DFT results

[r²SCAN] amorphous Ga-Zn-O with Ga:Zn = 1:2, Zn atom (bonded to 4 O; 3.71 Å from the defect) at an O vacancy with one H 4.0 Å away (charge -1; as H on metal; the missing O was bonded to 1 Ga and 2 Zn; the metals nearest to the vacant site are Zn at 1.4 Å, Zn at 1.7 Å, Ga at 2.1 Å, Ga at 3.1 Å and Zn at 3.2 Å) (remark: not checked against measurements; a learned potential made the glass; metals trap two of the electrons, and in HSE06 such forms are almost never as stable as charge +1; without the cell's charged background, about 0.2 eV higher per unit of positive charge; with the core hole its sign may differ): initial-state Zn 1s core-level binding energy shift relative to the Zn average in the defect-free film = 0.10 eV, initial-state Zn 1s core-level shift (CLS) from the same atom's binding energy in the pristine structure = 0.07 eV
[r²SCAN] amorphous Ga-Zn-O with Ga:Zn = 1:1, Zn atom (bonded to 4 O; 3.96 Å from the defect) at an O vacancy holding one H (charge +1; as H on metal; the missing O was bonded to 1 Ga and 3 Zn; nearest metals Zn at 2.0 Å, Zn at 2.0 Å, Ga at 2.1 Å, Zn at 2.1 Å and Ga at 3.2 Å) (remark: not checked against measurements; a learned potential made the glass; without the cell's charged background, about 0.2 eV higher per unit of positive charge; with the core hole its sign may differ): initial-state Zn 1s core-level binding energy shift relative to the Zn average in the defect-free film = -0.33 eV, initial-state Zn 1s core-level shift (CLS) from the same atom's binding energy in the pristine structure = 0.01 eV
[r²SCAN] amorphous In-Zn oxide (In:Zn = 1:5), Zn atom (bonded to 4 O; 3.56 Å from the defect) at interstitial H (charge -1; as a hydroxyl; nearest metals Zn at 2.4 Å, Zn at 2.4 Å, Zn at 2.6 Å, Zn at 2.8 Å and In at 2.9 Å) (remark: not checked against measurements; a learned potential made the glass; it may ionize in a larger cell; metals trap two of the electrons, and in HSE06 such forms are almost never as stable as charge +1; without the cell's charged background, about 0.2 eV higher per unit of positive charge; with the core hole its sign may differ): initial-state Zn 1s core-level binding energy shift relative to the Zn average in the defect-free film = 0.12 eV, initial-state Zn 1s core-level shift (CLS) from the same atom's binding energy in the pristine structure = 0.04 eV